{"formula": "Ag2GaSn", "sg": "P-6m2", "case": "(11-20) surface, 6.5 Å film", "xc": "PBE", "remark": "doubtful", "density of states within about 0.2 eV of the Fermi level [states/eV per atom]": 0.348}
{"formula": "bcc molybdenum", "case": "(111) surface, 6.3 Å film", "xc": "r²SCAN", "density of states within about 0.2 eV of the Fermi level [states/eV per atom]": 0.997}